DFT results

r²SCAN run on (100)-oriented AuPdSn2Sr surface (#129), slab thickness = 7.0 Å finished: E_vac − EF = 3.8 eV
r2SCAN+rVV10 run on (110)-oriented In5Sc4Ti surface (#123), slab thickness = 8.8 Å finished: E_vac − EF = 3.9 eV
r²SCAN run on (110)-oriented Cr4Mo3 surface (#139), slab thickness = 4.2 Å finished: E_vac − EF = 4.6 eV
HSEsol run on (11-20)-oriented CoNi4Pd surface (#156), slab thickness = 5.1 Å (remark: doubtful: the run may have ended in a false, metastable or unconverged electronic or spin state) finished: E_vac − EF = 4.3 eV
optB86b-vdW run on H2S2SeTh2, Bi on the Se site (BiSe) in a sheet, 1 out of 4 finished: E_vac − EF = 6.6 eV
HSE06 run on GeTaTe4, Bi on the Ge site (BiGe) in a sheet, 1 out of 6 (remark: doubtful: the cells may differ in a second way, such as a distortion that only some of them made, so their differences needn't come from the stated change) finished: E_vac − EF = 4.7 eV
BEEF-vdW run on Hf2VS4Te2 (C2/m), sheet, 2 layers finished: E_vac − EF = 5.7 eV
vdW-DF2 run on AgIn5, (110) thin film, approximately 9 Å thick, with Ga on the outermost In sites finished: E_vac − EF = 4.3 eV
PBEsol run on Ti3VCo4 (P4/mmm), (110) surface, 8.3 Å film finished: E_vac − EF = 4.2 eV
r²SCAN run on (100)-oriented Al6Ti surface (#12), slab thickness = 14.2 Å finished: E_vac − EF = 3.9 eV
r²SCAN run on (101)-oriented CrMn4Nb5 surface (#123), slab thickness = 11.9 Å finished: E_vac − EF = 3.9 eV
HSE12s run on (110)-oriented ordered Zr0.5Ti0.5Fe surface (#123), slab thickness = 8.5 Å finished: E_vac − EF = 4.3 eV
HSE12 run on Pt5Ag6 (C2/m), (100) surface, 9.1 Å film (remark: doubtful) finished: E_vac − EF = 5.2 eV
PBEsol run on (010)-oriented AlAu2Pd3 surface (#65), slab thickness = 12.4 Å finished: E_vac − EF = 5.0 eV
PBEsol+D3(BJ) run on AuBi2In8, (100) thin film, film thickness ~8 Å, plane indexed on the ordered lattice, Sn replacing the outermost In atoms finished: E_vac − EF = 4.1 eV
r²SCAN run on RuCoGa2 (Fm-3m), (110) surface, 10.3 Å film finished: E_vac − EF = 4.8 eV